SevenNet-l3i5 (machine-learned potential) predicts that strontium aluminum niobate in P4/mmm (remark: without LO-TO splitting) has a highest phonon wavenumber at q = 0 (without LO–TO splitting) of 733 cm⁻¹.
PBE+D3 predicts that Zn2As3I in C2/c (uniaxial [010] strain of +1.5%) has a theoretical lowest direct bandgap of 1.164 eV.
DFT-PBEsol gives Cu2Mn2AsPb in P4mm a formation enthalpy of 0.23 eV/atom.
DFT-PBE gives NaLiTa2O6 in Pmm2 a formation enthalpy of -2.66 eV/atom.
DFT-PBEsol predicts that Ga3AlAs4 in R3m (under uniaxial strain of +4.5% in the [1-100] direction, other dimensions fixed) has an average nearest-neighbor distance of 2.473 angstrom, a shortest As nearest-neighbour distance of 2.468 angstrom and a distance from arsenic to the furthest atom in its first coordination sphere of 2.527 angstrom.
DFT (LDA) gives AlBN2 in P3m1 a reciprocal of the direction-averaged inverse hole effective mass of 0.857 m_0.
DFT-PBE gives Mn2PtPd in Pmmm (remark: not the ground state) a net spin moment of 2.22 μB/atom.
DFT-PBEsol gives MgFeO2 in Pmmm a maximum local spin moment of 3.370 Bohr magnetons.